Computed values

We ran SevenNet-l3i5+D3(BJ) (machine-learned potential) on Ga4Se3S (P3m1) (-1.2% biaxial strain in the (0001) plane) and found that its E<sub>strained</sub> − E<sub>unstrained</sub> is 2.640 meV per atom and its mean in-plane stress (negative in compression) is -1.518 GPa.
When Co<sub>2</sub>Ni<sub>2</sub>Cu (R-3m) (biaxially strained by +1.5% in the (0001) plane) is calculated with PET-OMat-S (machine-learned potential), the E<sub>strained</sub> − E<sub>unstrained</sub> is 5.972 meV per atom and the mean in-plane stress (negative in compression) is 5.591 GPa.
When anatase TiO2 (I41/amd) (+2% biaxial strain in the (001) plane) is calculated with GFN1-xTB (tight binding), the E<sub>strained</sub> − E<sub>unstrained</sub> is 5.272 meV per atom and the mean in-plane stress (negative in compression) is 4.094 GPa.
When InAl<sub>3</sub>O<sub>6</sub> (Cm) (biaxially strained by -0.5% in the (001) plane) is calculated with PW91 (remark: doubtful: it includes the strain energy of another functional's geometry), the E<sub>strained</sub> − E<sub>unstrained</sub> is 0.499 meV per atom.
When Zn<sub>5</sub>S<sub>4</sub>Se (I-4m2) (biaxially strained by -1.2% in the (001) plane) is calculated with PET-OMat-S (machine-learned potential), the E<sub>strained</sub> − E<sub>unstrained</sub> is 1.668 meV per atom and the mean in-plane stress (negative in compression) is -1.075 GPa.
We ran SevenNet-l3i5+D3(BJ) (machine-learned potential) on In<sub>2</sub>GeSiO<sub>7</sub> (Cm) (under uniaxial strain of -1.5% in the [100] direction) and found that its E<sub>strained</sub> − E<sub>unstrained</sub> is 0.907 meV per atom and its uniaxial stress σ (positive in tension) is -1.468 GPa.
When CSi7 (Amm2) (-0.5% uniaxial strain along [010]) is calculated with PET-OMat-S (machine-learned potential), the E<sub>strained</sub> − E<sub>unstrained</sub> is 0.270 meV per atom and the uniaxial stress σ (positive in tension) is -0.824 GPa.
When NiSc (Pm-3m) (biaxially strained by -1.5% in the (001) plane) is calculated with DFT-LDA (remark: doubtful), the E<sub>strained</sub> − E<sub>unstrained</sub> is 4.552 meV per atom.